Calculated properties

We ran HSE06@PBE on NaMgF3 (Cmcm) and found that its calculated energy gap is 9.09 eV.